At the PBEsol level, Zr8C3N2 in C2/m shows a heat of formation of -1.1 eV atom⁻¹.
According to rev-vdW-DF2, Ga5BN6 in P-62m has a heat of formation of -0.3 eV atom⁻¹.
At the PBEsol level, Zr4WZn3 in P4/mmm shows a heat of formation of -0.2 eV atom⁻¹.
According to HSE06+D3(BJ), a 2D sheet of In2Sb2Se3Te3 in P1 (1-layer) (remark: doubtful: it includes the strain energy of another functional's geometry) has a heat of formation of -0.2 eV atom⁻¹.
At the r2SCAN level, Ca3ZnN in Pm-3m shows a heat of formation of -0.6 eV atom⁻¹.
At the PBEsol level, LaYPt2 in Amm2 shows a heat of formation of -1.1 eV atom⁻¹.
At the r2SCAN+D3(BJ) level, ordered Zr0.75Ti0.25Se2 in R-3m shows a heat of formation of -1.5 eV atom⁻¹.
According to HSE06, Ti3TaIn2 in P4/mmm (remark: doubtful: it includes the strain energy of another functional's geometry) has a heat of formation of -0.2 eV atom⁻¹.
At the GAM level, beta-RbCrCl3 in C2/m (remark: not the ground state; doubtful: it includes the strain energy of another functional's geometry) shows a heat of formation of -1.5 eV atom⁻¹.
According to GAM, RbCaCO3F in P-6m2 (remark: doubtful: it includes the strain energy of another functional's geometry) has a heat of formation of -2.3 eV atom⁻¹.
At the MACE-MPA-0 (machine-learned potential) level, CrIr3Ru2 in Amm2 shows a heat of formation of -0.1 eV atom⁻¹.
According to LDA, U2Fe2Sn in P4/mbm (remark: doubtful: it includes the strain energy of another functional's geometry) has a heat of formation of -0.2 eV atom⁻¹.
According to LDA, MoIr in P4/mmm (remark: doubtful: it includes the strain energy of another functional's geometry) has a heat of formation of -0.3 eV atom⁻¹.
At the PBEsol level, Ca2Pd6Ga in C2/m shows a heat of formation of -0.6 eV atom⁻¹.
At the PET-OMAD-S (machine-learned potential) level, PdRhSe3 in R-3 shows a heat of formation of -0.4 eV atom⁻¹.
At the rev-vdW-DF2 level, a 2D sheet of γ-H4NBr in P4/nmm (1-layer) shows a heat of formation of -0.5 eV atom⁻¹.